crystal & functional & C-C distance in the transition state (breaking bond) [Å] & magnitude of the transition state's imaginary frequency (rigid slab) [cm-1] & net Bader charge on the adsorbate in the transition state [e] & zero-point correction to the forward barrier [eV] \\
\hline
the reaction CFCO* → CF* + CO* on Ru(0001) & rev-vdW-DF2 & 1.64 & 164 & -0.86 & -0.05 \\